compound	space group	case	method	result
CdHg4S3Te2	Imm2	-	DFT (PBEsol)	softest optical mode frequency at q = 0 (negative if unstable) 14.26 cm-1
ScSeF	P63mc	-	DFT (PBEsol)	softest optical mode frequency at q = 0 (negative if unstable) 66.61 cm-1; mean clamped-ion dielectric constant 6.990; isotropically averaged refractive index n(λ → ∞) 2.644
Hg5STe4	Imm2	-	Stillinger-Weber (force field)	softest optical mode frequency at q = 0 (negative if unstable) 33.32 cm-1
PbH3BrClF	Pnma	external pressure of 1 GPa	rVV10	softest optical mode frequency at q = 0 (negative if unstable) 17.21 cm-1
HfNbZn6	P4/mmm	-	DFT (PBEsol)	softest optical mode frequency at q = 0 (negative if unstable) 104.6 cm-1
Cu2PtAl3	P4/mmm	-	DFT (PBEsol)	softest optical mode frequency at q = 0 (negative if unstable) 85.52 cm-1
LaAlO	P4/nmm	-	DFT (PBEsol)	softest optical mode frequency at q = 0 (negative if unstable) 57.73 cm-1
GaAlPSb	Pmc21	-	PET-OMat-S (machine-learned potential)	softest optical mode frequency at q = 0 (negative if unstable) 55.20 cm-1
Tl2PbZn2S4	C2/m	-	SevenNet-l3i5 (machine-learned potential)	softest optical mode frequency at q = 0 (negative if unstable) 16.95 cm-1
Pt4Ni2Pd3	Immm	-	MACE-MPA-0 (machine-learned potential)	softest optical mode frequency at q = 0 (negative if unstable) 79.89 cm-1
Fr3CuAg2P2	C2/m	-	DFT (PBEsol)	softest optical mode frequency at q = 0 (negative if unstable) 33.74 cm-1
CdZrN2	P3m1	-	DFT (PBEsol)	softest optical mode frequency at q = 0 (negative if unstable) 72.23 cm-1
Ga2InNAs2	P3m1	-	PET-OMat-S (machine-learned potential)	softest optical mode frequency at q = 0 (negative if unstable) 25.34 cm-1
Zn4SSeTe2	P-4m2	-	DFT (PBEsol)	softest optical mode frequency at q = 0 (negative if unstable) 49.34 cm-1
Pt4PdNi7	P-1	-	EAM (force field)	softest optical mode frequency at q = 0 (negative if unstable) 71.71 cm-1
CsBaP	F-43m	-	DFT (PBEsol)	softest optical mode frequency at q = 0 (negative if unstable) 69.08 cm-1; strong-absorption onset (α = 10 μm⁻¹) 1.409 eV; optical reflectance for 589 nm light 32.44 %; n at 589 nm 3.253; optical extinction coefficient at a wavelength of 589 nm 1.083; birefringence n∥ − n⊥ relative to the optic axis 0.000